Calculated properties

formula; space group; system; method; remark; result
solid hydrogen peroxide (HO); No. 92; external pressure of 8 GPa; HSE06+D3; -; theoretical smallest direct gap 7.457 eV
AsTe3; No. 123; -; PET-MAD-S 1.6 (machine-learned potential); without LO-TO splitting; highest zone-center phonon frequency 158 cm-1
In3Ga2As4P; Cm; -; optB86b-vdW; doubtful: it includes the strain energy of another functional's geometry; formation energy -0.2 eV/atom
CdGaSbTe; Cm; -; hybrid DFT (HSE06); -; theoretical band gap 0.6 eV
BiNa2O4Y; No. 10; external pressure of 7.5 GPa; r2SCAN+D3(BJ)-ATM; -; theoretical smallest direct gap 2.947 eV
HgTe3Zn2; No. 156; +3.6% shear, axes [1-100] and [11-20]; hybrid DFT (HSE06); -; lowest optical phonon at the zone centre (negative if imaginary) 27.45 cm⁻¹
Mg2SiSnSr; No. 107; -; DFT (r2SCAN); -; "shear modulus (Hill average) 31.55 GPa; Young's modulus (Hill average) 77.72 GPa; elastic constant C11 97.97 GPa; elastic constant C12 16.71 GPa; elastic constant C13 27.66 GPa; elastic constant C33 95.27 GPa"
SSeSi; No. 12; (001) biaxial strain, ε = -4.5%; SevenNet-0+D3(BJ) (machine-learned potential); -; "energy relative to the unstrained cell 18.29 meV/atom; mean in-plane stress, positive in tension -2.852 GPa"
GeMo3PtSi3; No. 99; -; PET-MAD-S 1.6 (machine-learned potential); without LO-TO splitting; highest zone-center phonon frequency 334 cm-1
NbCu3; I4/mmm; -; PET-OMat-S (machine-learned potential); -; lowest optical phonon at the zone centre (negative if imaginary) 162.0 cm⁻¹
Cu2MgSc; No. 194; -; PET-OMAD-S (machine-learned potential); without LO-TO splitting; highest zone-center phonon frequency 303 cm-1
TaRhIr2; P4/mmm; -; DFT (r2SCAN); -; "resistivity times mean free path, ρλ (in the basal plane) 12.08 10⁻¹⁶ Ω m²; resistivity times mean free path, ρλ (along c) 13.34 10⁻¹⁶ Ω m²"